DFT results

Crystal; Symmetry; Case; Method; Remark; E_f [eV]
KBe4As3; P4/mmm, No. 123; neutral beryllium vacancy (V_Be), 32-atom cell, from the pure elements; DFT (r2SCAN); doubtful; 1.02
ZrTiNbN3; C2/c, No. 15; neutral zirconium-on-niobium antisite defect (Zr_Nb), 36-atom cell, from the pure elements; vdW-DF; doubtful: it includes the strain energy of another functional's geometry; -1.24
LaPd7; Fm-3m, No. 225; neutral interstitial lanthanum (La_i), 32-atom cell, Pd-rich; PET-OMat-S (machine-learned potential); -; 5.98
Ge3Si2C; I-4m2, No. 119; neutral silicon vacancy (V_Si), 54-atom cell, from the pure elements; SevenNet-l3i5 (machine-learned potential); doubtful: it relaxed to a cell whose proportions differ from the given one's by over 8%; 0.34
Hf2WGa2; P4/mbm, No. 127; neutral tungsten-on-hafnium antisite defect (W_Hf), 30-atom cell, from the pure elements; r2SCAN+rVV10; doubtful: it includes the strain energy of another functional's geometry; 1.40
LaAuS2; Pbcm; neutral Cu interstitial, 32-atom cell, from the pure elements; hybrid DFT (HSE06); doubtful: it includes the strain energy of another functional's geometry; 1.52
La14InSn; P4/mmm; neutral In interstitial, 32-atom cell, from the pure elements; DFT-PBEsol; -; 0.39
CsNa2Bi; Pmmn, No. 59; neutral sodium vacancy (V_Na), 32-atom cell, from the pure elements; r2SCAN+SOC; doubtful: it includes the strain energy of another functional's geometry; 0.87
Fe3NiSi4; R3, No. 146; neutral nickel vacancy (V_Ni), 32-atom cell, from the pure elements; DFT-PBEsol; -; 1.40
MgIr2In; P4/mmm, No. 123; neutral magnesium-on-iridium antisite defect (Mg_Ir), 32-atom cell, from the pure elements; DFT-PBEsol; -; -0.14
YPd3AuB; P-31m, No. 162; neutral boron vacancy (V_B), 36-atom cell, from the pure elements; hybrid DFT (HSE06); doubtful: it includes the strain energy of another functional's geometry; 0.23
HfTa2Nb3N6; P-6m2, No. 187; neutral interstitial nitrogen (N_i), 48-atom cell, from the pure elements; hybrid DFT (HSE06); doubtful: it includes the strain energy of another functional's geometry; 4.45
W5Mo3; P4/mmm; neutral W vacancy (site 2 of 3), 32-atom cell, Mo-rich; r2SCAN+rVV10; -; 3.75
YAg4Al8; C2/m, No. 12; neutral silver vacancy (V_Ag), 26-atom cell, from the pure elements; DFT (LDA); doubtful: it includes the strain energy of another functional's geometry; 0.66
IrCuAl2; Fm-3m; neutral Al vacancy, 32-atom cell, from the pure elements; DFT (r2SCAN); doubtful; 1.78
Ta3WMo2N4; P4mm, No. 99; neutral molybdenum vacancy (V_Mo) (5-fold site), 40-atom cell, from the pure elements; DFT-PBEsol; doubtful; 1.02
ZrTiZn4; F-43m, No. 216; neutral titanium-on-zirconium antisite defect (Ti_Zr), 24-atom cell, from the pure elements; SevenNet-l3i5 (machine-learned potential); -; 0.27
CoPdO3; R-3, No. 148; neutral oxygen vacancy (V_O), 40-atom cell, from the pure elements; DFT-PBEsol; -; 1.92
TiMoC; R3m, No. 160; neutral carbon vacancy (V_C) (site 2 of 2), 24-atom cell, from the pure elements; TPSS; doubtful: it includes the strain energy of another functional's geometry; 1.92
Ni3Au3InSn5; P3m1, No. 156; neutral nickel vacancy (V_Ni) (site 2 of 3), 36-atom cell, from the pure elements; DFT-PBEsol; -; 0.71
IrBiSb; P-1, No. 2; neutral iridium-on-antimony antisite defect (Ir_Sb), 36-atom cell, from the pure elements; DFT-PBEsol; -; 3.48
CsZnAs; P-6m2, No. 187; neutral cesium vacancy (V_Cs), 36-atom cell, from the pure elements; MACE-MPA-0 (machine-learned potential); -; 1.03
Cd3Zn3S2Se4; P3m1, No. 156; neutral selenium-on-sulfur antisite defect (Se_S) (next to 4 Cd), 48-atom cell, from the pure elements; vdW-DF-cx; doubtful: it includes the strain energy of another functional's geometry; 0.32
Hg4SSe2Te; I-42m; neutral H interstitial, 32-atom cell, from the pure elements; MACE-MPA-0 (machine-learned potential); -; 0.26
InGa2Al3P6; P-4m2, No. 115; neutral gallium-on-aluminum antisite defect (Ga_Al) (site 1 of 2), 24-atom cell, from the pure elements; DFT (LDA); doubtful: it includes the strain energy of another functional's geometry; 0.43
Mn12Ge5; R32, No. 155; neutral manganese vacancy (V_Mn) (9-fold site), 34-atom cell, Mn-rich; DFT-PBEsol; doubtful; 0.50
BaSrMgPd; R3m, No. 160; neutral hydrogen interstitial (H_i), 28-atom cell, from the pure elements; DFT (r2SCAN); -; -0.56
HfMo2N3; P6322; neutral O interstitial, 36-atom cell, from the pure elements; OFR2; doubtful: it includes the strain energy of another functional's geometry; 2.12
NbPt7; C2/m, No. 12; neutral niobium-on-platinum antisite defect (Nb_Pt) (next to 3 Nb and 9 Pt), 32-atom cell, Pt-rich; optB88-vdW; doubtful: it includes the strain energy of another functional's geometry; 2.29
YPt3P; Pm, No. 6; neutral platinum vacancy (V_Pt) (9-fold site), 30-atom cell, from the pure elements; DFT (r2SCAN); -; 1.79
MgPb2Se3; P-3m1; neutral Mg vacancy, 48-atom cell, from the pure elements; DFT-PBEsol; -; 3.27
Y2Rh3Cu; R-3m, No. 166; neutral copper vacancy (V_Cu), 24-atom cell, from the pure elements; r2SCAN+rVV10; -; 2.04